First-principles data

Measurements on V2O5 (Pmmn) find a refractive index of 2.42. r2SCAN, of the electrons alone, at long wavelengths gives B-V2O5 a birefringence Δn of 0.837 and an index of refraction (n) of 2.844. r2SCAN, of the electrons alone, at long wavelengths predicts that Tl2SeO3 (space group P-3) has a birefringence Δn of 0.036 and an index of refraction (n) of 2.144. r2SCAN, of the electrons alone, at long wavelengths gives TaWO5(ClO2) (space group P-1) a birefringence Δn of 0.363 and an index of refraction (n) of 2.117. HSE06, of the electrons alone, at long wavelengths gives CaZnSi (space group F-43m) a birefringence Δn of 0.000 and an index of refraction (n) of 3.620. HSE06, of the electrons alone, at long wavelengths gives Cu2S (space group Cmcm) a birefringence Δn of 0.177 and an index of refraction (n) of 2.690. HSE06, of the electrons alone, at long wavelengths predicts that Li2Mg(CN2)2 (space group P-3m1) has a birefringence Δn of 0.448 and an index of refraction (n) of 1.720. As measured, LiBeF3 (phase not stated) has a refractive index of 1.35. r2SCAN, of the electrons alone, at long wavelengths predicts that LiBeF3 (space group R-3) has a birefringence Δn of 0.008 and an index of refraction (n) of 1.299. r2SCAN, of the electrons alone, at long wavelengths gives Ba2CaI3Cl3 (space group P31m) a birefringence Δn of 0.008 and an index of refraction (n) of 1.910.